amorphous Al2O3 sandwiched between TaN(001) electrodes, N atom (bonded to 1 Al at 2.06 Å and 5 Ta at 2.21 to 2.35 Å; in the electrode's outer plane) in a stack by PBEsol ΔSCF on r²SCAN geometries (remark: atoms' shifts narrowly missed their lab check; one small model of the interface; the stack has a lower, rebuilt form) => core-level N 1s binding energy (from the Fermi level, calibrated to one measured line) 398.07 eV, core-level N 1s binding-energy shift (relative to the mean line inside the electrode) -0.20 eV, initial-state part of the N 1s shift (relative to the mean line inside the electrode) -0.27 eV, final-state (screening) part of the N 1s shift (relative to the mean line inside the electrode) 0.07 eV
Ru2Si (#62) by r²SCAN+SOC (remark: not checked against measurements) => squared Drude plasma energy (along a) 7.79 eV², squared Drude plasma energy (along b) 19.1 eV², squared Drude plasma energy (along c) 9.05 eV²
clean (111) facet of Ir, reaction HfCl4 → HfCl3* + Cl*, 1.02 nm² supercell, gas pressure 10 Pa by transition-state theory on rev-vdW-DF2//r²SCAN+rVV10 (remark: this method missed its lab check on sticking probabilities) => Arrhenius activation energy of the reaction from the adsorbed state (250 °C) 0.43 eV, log10 of the rate constant of the reaction from the adsorbed state in s⁻¹ (250 °C) 9.2, log10 of the reverse rate constant in s⁻¹ (250 °C) 11.6, log10 of the forward rate per site in s⁻¹, ignoring the reverse reaction (250 °C) 4.1
bare Cu(111) versus methylated amorphous SiO2 (a model of SiOCH), with 2.8 Si-CH3 and 1.4 OH per nm², initial uptake of RuO4 after the inhibitor trichloro(propyl)silane (100 Pa; a layer with a one-molecule gap in each cell wherever it stays), under 10 Pa of precursor by transition-state theory on optB88-vdW//r²SCAN+rVV10 (no better than guessing on published processes) (remark: r2SCAN+rVV10 missed its lab check on sticking probabilities; first steps on ideal surfaces, not a film's selectivity; one patch of a glass that a learned potential made; the slab may have a lower form; this approach missed its lab check on selectivity; uptake on Cu(111) may be too high; uptake on SiOCH may be too low) => log10 of the uptake rate on Cu(111) over that on SiOCH (150 °C) 12.0, log10 of the uptake rate on Cu(111) over that on SiOCH (250 °C) 10.5, log10 of the uptake rate on Cu(111) over that on SiOCH (350 °C) 9.5